Simulation summary

| Compound | Space group | Method | Electron band mass [m_0] |
|---|---|---|---|
| ordered BeZn0.5Cd0.5Se1.5Te0.5 | No. 25 | PBE+D3(BJ) | 0.14 |